Calculated properties

| formula | space group | case | theory | result |
|---|---|---|---|---|
| ordered In0.6Al0.4As0.2Sb0.8 | C2 | (100) slab, 5.0 Å film | PBEsol | EA 3.9 eV |
| BiSbSe3 | - | sheet | PBEsol+D3 | hole effective mass m_h* harmonically averaged over directions 0.860 m_0 |